First-principles data

When trigonal HfLiNaCl6 [P-31c] is calculated with hybrid DFT (HSE06), the theoretical minimum direct band gap is 5.57 eV, the theoretical energy gap including spin-orbit interaction is 5.47 eV and the theoretical minimum direct band gap with spin-orbit coupling is 5.52 eV.
We ran hybrid DFT (HSE06) on corundum-type Ta2Mg4O9 and found that its theoretical minimum direct band gap is 5.98 eV, its theoretical energy gap including spin-orbit interaction is 5.92 eV and its theoretical minimum direct band gap with spin-orbit coupling is 5.92 eV.
When NiTi2O2(PO4)2 [P21/c] is calculated with r²SCAN+U, the theoretical minimum direct band gap is 3.41 eV.
When orthorhombic Ti2CaSrO6 [Pmc21] is calculated with hybrid DFT (HSE06), the theoretical minimum direct band gap is 3.93 eV and the theoretical energy gap including spin-orbit interaction is 3.87 eV.